Calculated properties

Crystal, Symmetry, Theory, Remark, Result
SrCa2Ga4, Immm, r2SCAN, -, volume 26 Å³ per atom
C₇H₉NO₂Se, P1, r²SCAN+rVV10, doubtful: it includes the strain energy of another functional's geometry, formation energy -0.1 eV per atom